compound & space group & method & result & observed \\
\hline
rhombohedral KLiCd$_3$S$_4$ & R3m, rhombohedral & HSEsol & calculated band gap 2.36 eV & - \\
rhombohedral Mn$_2$NiAs$_3$ & R$\bar{3}$c, rhombohedral & r2SCAN & density 6.73 g/cm³; energy above competing phases 67 meV/atom; cohesive energy 3.62 eV/atom; states at Fermi level 0.55 per eV per atom & - \\
rhombohedral Nb$_2$Be$_3$Al & R$\bar{3}$m, rhombohedral & r2SCAN & net magnetic moment 0.00 μB/atom & - \\
tetragonal cobalt bromide & I$\bar{4}$2d, tetragonal & r2SCAN & largest atomic moment 2.46 μB; magnetisation 0.00 T; lead of parallel spins over the best other order -37 meV per magnetic atom & CoBr2 (hexagonal, P-3m1): ordered moment 2.8 μB (for Co, neutron diffraction) \\